According to r²SCAN, the dilute limit of Cu doping in niobium subcarbide (Nb$_2$C) [No. 164] has an enthalpy of dissolution per Cu atom of 2.54 eV, a copper solution energy E$_{sol}$ at saturation of 2.54 eV, a change in supercell volume due to one Cu atom of -3.9 Å³ and an excess of the dissolution enthalpy at saturation over its element-referenced value of 0.00 eV. At the r²SCAN level, the dilute limit of Cu doping in C$_3$GaTi$_6$ [No. 11] shows an enthalpy of dissolution per Cu atom of -0.09 eV, a copper solution energy E$_{sol}$ at saturation of 0.23 eV, a change in supercell volume due to one Cu atom of -1.8 Å³ and an excess of the dissolution enthalpy at saturation over its element-referenced value of 0.32 eV. According to r²SCAN, a dilute Cu solute in Ti3B4 [Immm] has an enthalpy of dissolution per Cu atom of 1.95 eV, a copper solution energy E$_{sol}$ at saturation of 2.07 eV, a change in supercell volume due to one Cu atom of 9.0 Å³ and an excess of the dissolution enthalpy at saturation over its element-referenced value of 0.12 eV. According to r²SCAN, the dilute limit of Cu doping in C$_3$N$_2$SrZr$_4$ [No. 166] has an enthalpy of dissolution per Cu atom of 2.43 eV, a copper solution energy E$_{sol}$ at saturation of 2.58 eV, a change in supercell volume due to one Cu atom of 10.9 Å³ and an excess of the dissolution enthalpy at saturation over its element-referenced value of 0.15 eV. According to r²SCAN, a dilute Cu solute in gamma-MoC [P-6m2] has an enthalpy of dissolution per Cu atom of 3.84 eV, a copper solution energy E$_{sol}$ at saturation of 3.84 eV, a change in supercell volume due to one Cu atom of -0.9 Å³ and an excess of the dissolution enthalpy at saturation over its element-referenced value of 0.00 eV. According to r²SCAN, the dilute limit of Cu doping in CrFe$_3$N$_4$ [No. 115] has an enthalpy of dissolution per Cu atom of 1.24 eV, a copper solution energy E$_{sol}$ at saturation of 1.24 eV, a change in supercell volume due to one Cu atom of -0.9 Å³ and an excess of the dissolution enthalpy at saturation over its element-referenced value of 0.00 eV. According to r²SCAN, the dilute limit of Cu doping in Hf$_3$NZr$_6$ [No. 36] has an enthalpy of dissolution per Cu atom of 0.76 eV, a copper solution energy E$_{sol}$ at saturation of 1.33 eV, a change in supercell volume due to one Cu atom of -8.5 Å³ and an excess of the dissolution enthalpy at saturation over its element-referenced value of 0.57 eV. At the GGA-PBEsol level, a dilute Cu solute in UCo2B2 [I4/mmm] shows an enthalpy of dissolution per Cu atom of 1.11 eV, a copper solution energy E$_{sol}$ at saturation of 1.11 eV, a change in supercell volume due to one Cu atom of 0.9 Å³ and an excess of the dissolution enthalpy at saturation over its element-referenced value of 0.00 eV. At the r²SCAN level, the dilute limit of Cu doping in CrN$_3$W$_2$ [No. 63] shows an enthalpy of dissolution per Cu atom of 0.06 eV, a copper solution energy E$_{sol}$ at saturation of 0.06 eV, a change in supercell volume due to one Cu atom of -0.5 Å³ and an excess of the dissolution enthalpy at saturation over its element-referenced value of 0.00 eV.